Calculated properties

We ran r²SCAN on Ti solute at the (10-11)[1-210] STGB in hcp Ru (substituting for Ru, 7.6 solute atoms per nm²) and found that its d_min(Ti-Ru) is 2.61 Å, its minimum Ti–Ti separation is 2.70 Å, its q_Bader(Ti solute) is 1.35 e and its segregation-induced normal expansion of the grain boundary, relative to the undecorated boundary is 0.13 Å. When substitutional Ti on Al sites at the Σ3 (112)[1-10] STGB in CsCl-structured RuAl (2.29 solute atoms per nm²) is calculated with r²SCAN, the d_min(Ti-Ru) is 2.56 Å, the d_min(Ti-Al) is 3.00 Å, the q_Bader(Ti solute) is 1.47 e and the segregation-induced normal expansion of the grain boundary, relative to the undecorated boundary is 0.03 Å.